Computed values

compound; symmetry; case; method; remark; result
KCdPS4; I-4; -; HSE06 hybrid DFT; -; ΔE_f -0.69 eV atom⁻¹
SnMgSSe; -; two-dimensional crystal, strained +1.5% along both in-plane axes; DFT (PBEsol); -; average electron effective mass 0.22 m_e
Cu5Zn4Sn; #123; -; PET-OMAD-S (machine-learned potential); -; average volume per atom 13.4 Å³/atom
Rb2BaZn2S4; #12; -; DFT (PBEsol); -; average volume per atom 28.2 Å³/atom
Ru3CoAl4; #139; under biaxial strain of +1.5% in the (110) plane, other dimensions fixed; r2SCAN meta-GGA; -; "density of states N(E) averaged over approximately E_F ± 0.2 eV 0.628 states/eV per atom; elastic strain energy 8.427 meV atom⁻¹; direction-averaged in-plane stress σ_ip (positive for tension) 6.984 GPa"
CoPt2Ni5; #139; uniaxial strain ∥ [001]: +1.5%; PET-OMat-S (machine-learned potential); -; average volume per atom 12.2 Å³/atom
Os2Au5Si; #55; -; r2SCAN meta-GGA; -; ΔE_f 0.34 eV atom⁻¹
AgAl5; #164; -; r²SCAN+SOC; -; density of states N(E) averaged over approximately E_F ± 0.2 eV 0.370 states/eV per atom
TiMnRh2; #123; -; MVS; not the ground state; "density of states N(E) averaged over approximately E_F ± 0.2 eV 0.384 states/eV per atom; average electron speed at the Fermi level 4.879 10⁵ m/s; spin polarisation of the electronic states near the Fermi level -23.83 %; highest spin magnetic moment among all atomic sites 3.843 Bohr magnetons"
Ni6AlTe2; I4mm; -1.5% uniaxial strain along [001]; PET-OMat-S (machine-learned potential); -; average volume per atom 14.5 Å³/atom
In4AlPSb4; R3m; -; DFT (PBEsol); -; "density of states N(E) averaged over approximately E_F ± 0.2 eV 0.048 states/eV per atom; G_Hill 21.66 GPa; VRH-averaged elastic modulus E 56.38 GPa; elastic stiffness constant C11 77.46 GPa; elastic stiffness constant C12 33.28 GPa; elastic stiffness constant C13 28.48 GPa"
SrCu2SiSe4; I222; -; MS2; doubtful: it includes the strain energy of another functional's geometry; ΔE_f -0.71 eV atom⁻¹
Rb2LiCrH6; #164; -; MACE-MPA-0 (machine-learned potential); -; ΔE_f -0.26 eV atom⁻¹
CdGa2GeAs4; #121; in the CdGa2SnAs4 lattice; DFT (PBEsol); -; "elastic stiffness constant C44 41.82 GPa; Poisson's ratio ν_H in the Hill approximation 0.229; polycrystalline P-wave velocity 4.298 km s⁻¹; polycrystalline shear wave velocity 2.549 km s⁻¹; Debye characteristic temperature from elastic data 286.0 K"
Mg3HgAu2; P4/mmm; -; MN15-L; -; density of states N(E) averaged over approximately E_F ± 0.2 eV 0.278 states/eV per atom
Ru3NiSi4; #146; -; SevenNet-0 (machine-learned potential); without LO-TO splitting; maximum zone-center phonon frequency (no LO-TO splitting) 321 cm⁻¹